r2SCAN+D3(BJ) gives a nanosheet of CdI2-type vanadium dibromide (P$\bar{3}$m1, No. 164) (thickness of 4 layers) (remark: not the ground state) a cleavage energy E$_{cl}$ of 0.25 J/m².